Co1 Cu1 Ru2 [P-6m2], (11-20) slab, 6.5 Å thick film by DFT-HSE06 -> DOS within ~0.2 eV of EF 0.440 states/eV per atom, spin polarisation in the vicinity of the Fermi level -20.40 %, max. atomic spin moment ms 2.276 Bohr magnetons
Al5 Co6 Ti1 [Cmmm], neutral Al vacancy (VAl) (site 3 of 3), supercell of 36 atoms by DFT-r2SCAN -> DOS within ~0.4 eV of EF 0.439 states/eV per atom